DFT results

Pt(CH3)Cp adsorbed on Pt(111) | rev-vdW-DF2 (remark: this method missed its lab check; an adsorbate's ring lies on the surface, and has nearly left its metal) | E_form (ref. Pt(s), CH4(g), H2(g)) 5.23 eV
an O vacancy near the interface of HfO2/SiO2 on Si(001) (model 2), 3.1 Å into the amorphous HfO2 from interface 3, the second interface of SiO2 with HfO2, at a site bonded to 3 Hf, Fermi level at the VBM of Si, against O2 molecules | HISS (remark: one site in one model; not checked against measurements) | defect formation energy in charge state 0 6.28 eV
HfH(NH) adsorbed on HfN(100) exposing both Hf and N atoms | optB88-vdW//rev-vdW-DF2 (remark: the same calculation in rev-vdW-DF2 missed its lab check) | E_form (ref. Hf(s), NH3(g), H2(g)) -1.38 eV
MeCp-precovered Ir(211) (1.6 ligands/nm²) with adsorbed CH2OH, slab area 1.82 × 10⁻¹⁴ cm² per cell | RPBE//rev-vdW-DF2 (remark: the same calculation in rev-vdW-DF2 missed its lab check on clean surfaces) | energy of formation from CH4(g), H2O(g) and H2(g) 1.18 eV